When Sc3N2 (space group P-3m1) is calculated with r2SCAN meta-GGA, the ħω_p is 3.28 eV, the RMS Fermi velocity is 4.23 ×10⁵ m/s, the resistivity–mean free path product (ρλ) is 19.8 ×10⁻¹⁶ Ω m², the plasma frequency along the direction where it is lowest is 1.56 eV, the maximum plasma frequency is 3.86 eV and the ρλ along the most favorable axis is 14.3 ×10⁻¹⁶ Ω m².
We ran r2SCAN meta-GGA on La4In3Sn (space group Pmm2) and found that its ħω_p is 2.25 eV, its RMS Fermi velocity is 3.29 ×10⁵ m/s, its resistivity–mean free path product (ρλ) is 33.9 ×10⁻¹⁶ Ω m², its plasma frequency along the direction where it is lowest is 1.53 eV, its maximum plasma frequency is 3.08 eV and its ρλ along the most favorable axis is 18.4 ×10⁻¹⁶ Ω m².
We ran r2SCAN meta-GGA on β-Nb2C (space group P-31m) and found that its ħω_p is 3.04 eV, its RMS Fermi velocity is 3.68 ×10⁵ m/s, its resistivity–mean free path product (ρλ) is 20.7 ×10⁻¹⁶ Ω m², its plasma frequency along the direction where it is lowest is 2.91 eV, its maximum plasma frequency is 3.30 eV and its ρλ along the most favorable axis is 17.4 ×10⁻¹⁶ Ω m².
When Cu2NiSe2 (space group Ibam, #72) is calculated with r2SCAN meta-GGA, the ħω_p is 2.60 eV, the RMS Fermi velocity is 2.39 ×10⁵ m/s, the resistivity–mean free path product (ρλ) is 19.4 ×10⁻¹⁶ Ω m², the plasma frequency along the direction where it is lowest is 2.37 eV, the maximum plasma frequency is 2.74 eV and the ρλ along the most favorable axis is 18.5 ×10⁻¹⁶ Ω m².